## tetragonal Ga2Sn2Sr (I4/mmm)
r2SCAN meta-GGA results
remark: metallic, and in good metals electrons carry most of the heat
bulk over shear modulus: 4.61
longitudinal sound speed: 3.28 km/s
transverse sound speed: 1.34 km/s
mean sound speed: 1.52 km/s
Debye temperature: 153 K
minimum lattice thermal conductivity: 0.38 W/(m K)